RuSi [No. 221], under [111] uniaxial tensile stress
functional: DFT-r2SCAN
lowest vibrational frequency of a small supercell strained 5% in tension (rigid translations removed, imaginary shown as negative): 2.92 THz
lowest vibrational frequency of a small supercell strained 7.5% in tension (rigid translations removed, imaginary shown as negative): 0.76 THz